Computed values

Crystal & Symmetry & Case & Functional & Workfunction [eV] \\
\hline
Mg₅Hf₇Zr₂N₁₄ & C2/m, No. 12 & (1 7 1) surface & r²SCAN & 2.17 \\
LiPdGa & P3̄m1, No. 164 & (0001) surface & r²SCAN & 3.42 \\
D019 Ti₃Ga & - & (202̄1) surface & r²SCAN & 4.10 \\
BaIr₂Be₂ & Fddd, No. 70 & (1 0 1) surface & r²SCAN & 3.10 \\
Ba3GeO & Pm-3m & (211) surface & r²SCAN+rVV10 & 2.20 \\
Nb4NiGe & I422 & (100) surface, no spin & r²SCAN & 3.47 \\
Hf₄N₅ & I4/m, No. 87 & (0 0 1) surface & r²SCAN & 2.75 \\
Zr₈Tc & C2/m, No. 12 & (2 0 1̄) surface & r²SCAN & 3.42 \\